Calculated properties

DFT (r2SCAN) predicts that Zr₄CO [Pnc2, no. 30] has a density of 6.61 g/cc, an energy relative to the most stable decomposition products of 70 meV atom⁻¹, a cohesive energy of 6.84 eV/atom and an electronic density of states at the Fermi level N(EF) of 0.66 per eV per atom. DFT (r2SCAN) predicts that Al₇₂NbLa₂₃ [P6̄m2, no. 187] (no spin) has a density of 4.10 g/cc, a cohesive energy of 4.16 eV/atom and an electronic density of states at the Fermi level N(EF) of 0.358 per eV per atom.